- In2Ga3P5 (Cm): DFT-HSE06 ΔHf -0.42 eV per atom
- NiRuAl3 (Cmmm): PET-OMat-S (machine-learned potential) ΔHf -0.57 eV per atom